DFT results

tetragonal Mg$_2$Zn$_3$S$_4$Se (No. 119)
functional: PET-MAD-S 1.6 (machine-learned potential)
E$_{form}$: -1.2 eV per atom

rhombohedral VS$_2$ (No. 166), under biaxial strain of +1.6% in the (0001) plane
functional: r2SCAN+D3(BJ)
perpendicular strain ε$_⊥$ along the (0001) normal: 0.171 %